{"formula": "amorphous Si3N4 film surface with NH2 and NH site densities of 4.3 and 4.3 nm⁻², respectively", "case": "MoO2Cl2 adsorbed on a full inhibitor layer of 1,2,4-triazole (bound by triazole + NH2* → C2H2N3* + NH3; 3.4 per nm²), less one molecule per cell,, 1.16 nm² cell", "xc": "r2SCAN+rVV10", "remark": "one patch of a glass that a learned potential made; the slab has a lower form", "shortest distance from the molecule's Mo to an inhibitor's N [Å]": 2.39, "height of the precursor's Mo above the undisturbed layer's top heavy atom [Å]": 0.5, "net Bader charge of the adsorbed molecule [e]": -0.13}